r2SCAN predicts that Nb₄NiSi (P4/mcc) has a ΔEf of -0.40 eV per atom.